First-principles data

wurtzite AlN (space group P63mc), Sc on Al's site next to Si on Al's site, charge 0, spin 1/2, about C1 symmetry, nucleus: Al with 4 N at 1.90 to 1.94 Å, 2.94 Å from the atom with the most spin / hybrid DFT (HSE06) (remark: the isotropic part lacks core polarization) / principal ²⁷Al hyperfine value (smallest in size) 23.9 MHz / principal ²⁷Al hyperfine value (middle in size) 24.1 MHz / principal ²⁷Al hyperfine value (largest in size) 58.2 MHz